First-principles data

## a-HfO2 slab with 6.7 surface OH per nm², (cyclopentadienyl)tris(dimethylamido)hafnium adsorbed on a full inhibitor layer of trimethoxy(phenyl)silane (bound by SiPh(OMe)3 + H* → SiC8H11O2* + CH4O; 2.5 per nm²), surface cell area 1.19 nm², p = 10 Pa
transition-state theory on optB88-vdW//r2SCAN+rVV10 results
remark: not checked against measurements; one patch of a glass that a learned potential made; with estimated vibrations
log10 of the equilibrium fractional coverage by the intact molecule, ignoring reactions (250 °C): -5.9